Calculated properties

Na3As-type lithium phosphide / r²SCAN shifted to the HSE06 gap / computed excess of the optical onset over the energy gap 1.52 eV / lowest photon energy with direct absorption coefficient α_dir ≥ 10 μm⁻¹ 2.98 eV / direct absorption coefficient at 589 nm 0.00 per μm / limiting efficiency of a 0.5-micrometre-thick solar cell based on the direct absorption spectrum 2.5 %